Calculated properties

[HSE] diamond cubic Si (Fd-3m), In on Si's site next to Te on Si's site, in its lowest form at each charge: (0/+1) level relative to the valence band maximum = 1.06 eV, pressure dependence of the (+1/0) level above E_V, d(E_T − E_V)/dP = -10 meV/GPa, linear pressure coefficient of E_CBM − ε(+1/0) = -8 meV/GPa